Computed values

Mg<sub>2</sub>NiPdAs<sub>2</sub> in Ibam, orthorhombic | r²SCAN | number of electrons in occupied 4p states per As atom: 4.3 | occupied As 4p band center relative to the Fermi level: -3.84 eV
La<sub>2</sub>MgZn<sub>4</sub>Ga<sub>3</sub> in P-4m2, tetragonal | r²SCAN | number of electrons in occupied 4s states per Ga atom: 1.4 | occupied Ga 4s band center relative to the Fermi level: -6.40 eV | number of electrons in occupied 4p states per Ga atom: 3.0 | occupied Ga 4p band center relative to the Fermi level: -2.31 eV
Mg(BF<sub>4</sub>)<sub>3</sub> in P6<sub>3</sub>/m, hexagonal | r²SCAN+rVV10 | number of electrons in occupied 2p states per B atom: 0.8 | occupied B 2p band center relative to the Fermi level: -4.67 eV | number of electrons in occupied 2p states per F atom: 5.5 | occupied F 2p band center relative to the Fermi level: -2.41 eV
C<sub>12</sub>H<sub>10</sub>N<sub>10</sub>Zn in P-1, triclinic | r²SCAN+rVV10 | number of electrons in occupied 3d states per Zn atom: 9.9 | occupied Zn 3d band centre relative to the VBM: -5.16 eV | number of electrons in occupied 2p states per C atom: 2.8 | occupied C 2p band centre relative to the VBM: -5.31 eV | number of electrons in occupied 2p states per N atom: 3.3 | occupied N 2p band centre relative to the VBM: -4.67 eV
RhPtCu<sub>2</sub> in C2/m, monoclinic | r²SCAN | number of electrons in occupied 4d states per Rh atom: 8.4 | occupied Rh 4d band center relative to the Fermi level: -2.49 eV | number of electrons in occupied 5d states per Pt atom: 9.0 | occupied Pt 5d band center relative to the Fermi level: -3.58 eV | number of electrons in occupied 3d states per Cu atom: 9.7 | occupied Cu 3d band center relative to the Fermi level: -2.43 eV
BaGaBi in P6<sub>3</sub>mc, hexagonal | r²SCAN+rVV10 | number of electrons in occupied 5p states per Ba atom: 5.9 | occupied Ba 5p band center relative to the Fermi level: -14.49 eV | number of electrons in occupied 4s states per Ga atom: 1.6 | occupied Ga 4s band center relative to the Fermi level: -5.94 eV | number of electrons in occupied 4p states per Ga atom: 2.2 | number of electrons in occupied 6s states per Bi atom: 1.7
YMnPdSi2 in I-4m2 | r²SCAN | number of electrons in occupied 3p states per Si atom: 3.2 | occupied Si 3p band center relative to the Fermi level: -3.59 eV
C<sub>11</sub>H<sub>10</sub>F<sub>3</sub>IN<sub>2</sub>O<sub>3</sub>S in P-1, triclinic | r²SCAN+rVV10 | number of electrons in occupied 2p states per C atom: 2.7 | occupied C 2p band centre relative to the VBM: -4.90 eV | number of electrons in occupied 1s states per H atom: 0.7 | occupied H 1s band centre relative to the VBM: -5.72 eV | number of electrons in occupied 2p states per O atom: 4.9 | occupied O 2p band centre relative to the VBM: -2.57 eV
K10SrSn12 in I-43m | r²SCAN | number of electrons in occupied 3p states per K atom: 6.0 | occupied K 3p band centre relative to the VBM: -14.72 eV | number of electrons in occupied 5s states per Sn atom: 1.6 | occupied Sn 5s band centre relative to the VBM: -6.14 eV | number of electrons in occupied 5p states per Sn atom: 3.0 | occupied Sn 5p band centre relative to the VBM: -1.12 eV
AgCd2AlO4 in I-42m | r²SCAN | number of electrons in occupied 4d states per Ag atom: 9.9 | occupied Ag 4d band centre relative to the VBM: -1.95 eV | number of electrons in occupied 4d states per Cd atom: 9.9 | occupied Cd 4d band centre relative to the VBM: -7.11 eV | number of electrons in occupied 3p states per Al atom: 0.8 | occupied Al 3p band centre relative to the VBM: -3.88 eV
Y<sub>2</sub>Co<sub>2</sub>Ga in Immm, orthorhombic | r²SCAN | number of electrons in occupied 4p states per Ga atom: 2.7 | occupied Ga 4p band center relative to the Fermi level: -2.52 eV
La<sub>4</sub>Pd<sub>3</sub>Cu in Pmm2, orthorhombic | r²SCAN | number of electrons in occupied 5d states per La atom: 2.1 | occupied La 5d band center relative to the Fermi level: -2.03 eV | number of electrons in occupied 4f states per La atom: 0.2 | occupied La 4f band center relative to the Fermi level: -2.10 eV | number of electrons in occupied 4d states per Pd atom: 9.2 | occupied Pd 4d band center relative to the Fermi level: -3.41 eV
type-I clathrate Ba<sub>4</sub>Si<sub>23</sub> | r²SCAN | number of electrons in occupied 5p states per Ba atom: 6.0 | occupied Ba 5p band center relative to the Fermi level: -14.49 eV | number of electrons in occupied 3p states per Si atom: 3.0 | occupied Si 3p band center relative to the Fermi level: -4.62 eV
spinel Ni<sub>2</sub>GeO<sub>4</sub> | r²SCAN+U | number of electrons in occupied 3d states per Ni atom: 8.2 | occupied Ni 3d band centre relative to the VBM: -2.63 eV | number of electrons in occupied 4s states per Ge atom: 0.6 | occupied Ge 4s band centre relative to the VBM: -8.09 eV | number of electrons in occupied 4p states per Ge atom: 1.0 | occupied Ge 4p band centre relative to the VBM: -5.03 eV
La2Cr3O12 in Fddd | r²SCAN | number of electrons in occupied 2p states per O atom: 4.6 | occupied O 2p band centre relative to the VBM: -1.98 eV
Ce1 Co2 Si2 in I4/mmm | r²SCAN | number of electrons in occupied 3p states per Si atom: 2.9 | occupied Si 3p band center relative to the Fermi level: -3.26 eV
SrV<sub>2</sub>O<sub>2</sub>F<sub>8</sub> in C2/m, monoclinic | r²SCAN+rVV10 | number of electrons in occupied 3d states per V atom: 2.7 | occupied V 3d band centre relative to the VBM: -2.80 eV | number of electrons in occupied 2p states per O atom: 4.4 | occupied O 2p band centre relative to the VBM: -1.06 eV | number of electrons in occupied 2p states per F atom: 5.6 | occupied F 2p band centre relative to the VBM: -2.09 eV
U2Rh3Si5 in Ibam | r²SCAN | number of electrons in occupied 3p states per Si atom: 2.6 | occupied Si 3p band center relative to the Fermi level: -3.93 eV
La<sub>2</sub>Pd<sub>2</sub>Se in R-3m, rhombohedral | r²SCAN+rVV10 | number of electrons in occupied 4p states per Se atom: 4.6 | occupied Se 4p band center relative to the Fermi level: -3.77 eV
Pb2Cu3O2(NO3)2(SeO3)2 in Cmc21 | r²SCAN+U+rVV10 | number of electrons in occupied 6s states per Pb atom: 1.9 | occupied Pb 6s band centre relative to the VBM: -5.14 eV | number of electrons in occupied 6p states per Pb atom: 0.9 | occupied Pb 6p band centre relative to the VBM: -3.77 eV | number of electrons in occupied 3d states per Cu atom: 9.2 | occupied Cu 3d band centre relative to the VBM: -3.59 eV
C<sub>16</sub>H<sub>11</sub>MnMoO<sub>9</sub>S<sub>2</sub> in P-1, triclinic | r²SCAN+rVV10 | number of electrons in occupied 2p states per C atom: 2.5 | occupied C 2p band centre relative to the VBM: -5.61 eV | number of electrons in occupied 2p states per O atom: 4.4 | occupied O 2p band centre relative to the VBM: -5.36 eV | number of electrons in occupied 3p states per S atom: 4.2 | occupied S 3p band centre relative to the VBM: -3.15 eV
Dy<sub>5</sub>Pd<sub>2</sub>In<sub>4</sub> in Pbam, orthorhombic | r²SCAN | number of electrons in occupied 5d states per Dy atom: 2.1 | occupied Dy 5d band center relative to the Fermi level: -2.22 eV | number of electrons in occupied 4d states per Pd atom: 9.2 | occupied Pd 4d band center relative to the Fermi level: -3.70 eV | number of electrons in occupied 5s states per In atom: 1.1 | occupied In 5s band center relative to the Fermi level: -5.80 eV
Y<sub>2</sub>CuSi<sub>3</sub> in Fmmm, orthorhombic | r²SCAN | number of electrons in occupied 4d states per Y atom: 2.3 | occupied Y 4d band center relative to the Fermi level: -2.59 eV | number of electrons in occupied 3d states per Cu atom: 9.7 | occupied Cu 3d band center relative to the Fermi level: -4.10 eV | number of electrons in occupied 3p states per Si atom: 3.1 | occupied Si 3p band center relative to the Fermi level: -3.75 eV
C9H12N2O3S in P-1 | r²SCAN+rVV10 | number of electrons in occupied 2p states per C atom: 2.7 | occupied C 2p band centre relative to the VBM: -5.29 eV | number of electrons in occupied 1s states per H atom: 0.6 | occupied H 1s band centre relative to the VBM: -5.81 eV | number of electrons in occupied 2p states per O atom: 4.6 | occupied O 2p band centre relative to the VBM: -3.84 eV